MS2 gives trigonal AuIn₂SnBi (P3m1) (remark: doubtful: it includes the strain energy of another functional's geometry) an E_form of -0.05 eV atom⁻¹.
HSE06 gives La3AuN3 (P4/mmm) (remark: doubtful: it includes the strain energy of another functional's geometry) an E_form of -1.19 eV atom⁻¹.
LDA gives monoclinic Sr₂SnI₆ (C2/m) an E_form of -1.81 eV atom⁻¹.
PET-OMat-S (machine-learned potential) predicts that rhombohedral In₂BiS (R-3m) has an E_form of -0.14 eV atom⁻¹.
PBEsol gives KBa2TaO5 (Immm) an E_form of -2.74 eV atom⁻¹.
AM05 gives trigonal BaSn₂Te₃ (P-3m1) an E_form of -0.78 eV atom⁻¹.
HSE06 predicts that rhombohedral ordered InP₀.₂₅As₀.₂₅Sb₀.₅ (R3m) has an E_form of -0.24 eV atom⁻¹.
HSE06 predicts that HfZrBi (I4/mmm) has an E_form of -0.28 eV atom⁻¹.